First-principles data

## monoclinic HfO₂ (P2₁/c), substitutional carbon impurity at the oxygen site neighboring a substitutional scandium impurity at the hafnium site (C_O–Sc_Hf), lowest formation energy configuration for each q
DD-r2SCAN results
remark: the supercell may bias an open shell's anisotropy; not checked against measurements
gradient of formation energy against tensile biaxial strain, (001) plane, charge +2, p-type limit (EF at VBM): -43 meV/%
formation energy strain slope, uniaxial tension ∥ [100], q = +2, EF − E_VBM = 0: 34 meV/%

## α-Al₂O₃, substitutional chlorine impurity at the oxygen site neighboring an aluminum monovacancy (Cl_O–V_Al), lowest formation energy configuration for each q
r²SCAN results
remark: the supercell may bias an open shell's anisotropy; not checked against measurements
gradient of formation energy against tensile biaxial strain, (001) plane, charge -1, p-type limit (EF at VBM): -259 meV/%
dE_f/dε for uniaxial stress ∥ [100] (ε > 0 in tension, q = -1, EF = E_VBM, min. over orientations): -147 meV/%
strain coefficient of the formation energy (tension positive) for uniaxial loading along [100] with free lateral relaxation, most positive over orientations, charge -1, Fermi level at EV: -8 meV/%

## monoclinic Ga₂O₃, substitutional iron impurity at the gallium site neighboring a substitutional lithium impurity at the gallium site (Fe_Ga–Li_Ga), lowest formation energy configuration for each q
DD-r2SCAN results
remark: the supercell may bias an open shell's anisotropy; not checked against measurements
gradient of formation energy against tensile biaxial strain, (001) plane, charge -2, p-type limit (EF at VBM): -95 meV/%
formation energy strain slope, uniaxial tension ∥ [100], q = -2, EF − E_VBM = 0: -17 meV/%